the (11-20) Li4SrCTe surface (R3m, No. 160) (8.5 Å thick) was studied in GGA-PBEsol (remark: doubtful: it includes the strain energy of another functional's geometry), where its γ_surf equals 0.26 J m-2. Within GGA-PBEsol, Ga substituting for Mg in MgCu4Sn (F-43m) (1 in 4) is found to have a DOS near EF (about ±0.4 eV) of 0.194 states/eV per atom. A two-dimensional crystal of PbGeAs2 (Cm, No. 8) (1L) was studied in r²SCAN (remark: doubtful: it includes the strain energy of another functional's geometry), where its formation enthalpy equals 0.12 eV/atom. The (100) surface of CdHgS2 (Pmn21) (4.2 Å film) was studied in HSE06@PBE, where its ionization potential equals 6.52 eV.